First-principles data

Calculations on pyrite-type platinum pernitride (+2.4% biaxial strain in the (001) plane, other dimensions held) with r2SCAN meta-GGA yield a static dielectric constant of 23.8.

With DFT (PBEsol), we obtain for RbIn2TlSe4 in P-6m2 (remark: doubtful) a static dielectric constant of 20.4.

With DFT (PBEsol), we obtain for Sr2AsCl in R-3m (remark: doubtful) a static dielectric constant of 14.7.

With r2SCAN meta-GGA, we obtain for Ba2LaNbO6 in R-3 (-0.8% biaxial strain in the (0001) plane) a static dielectric constant of 68.4. In the lab, unstrained BaLa0.5Nb0.5O3 (alloy) shows a static permittivity of 45 (ceramic, microwave frequency).

With DFT (PBEsol), we obtain for Mg2Cd2SSe3 in P3m1 (+1% biaxial strain in the (11-20) plane) (remark: doubtful) a static dielectric constant of 8.8.

With DFT-LDA, we obtain for Be2CuInTe4 in I-42m (remark: doubtful) a static dielectric constant of 11.6.

Calculations on InAl2P2N in Imm2 with DFT (PBEsol) (remark: doubtful) yield a static dielectric constant of 12.6.

With r2SCAN meta-GGA, we obtain for BaSrAg2S2Se in Cm (at 1 GPa) a static dielectric constant of 11.9.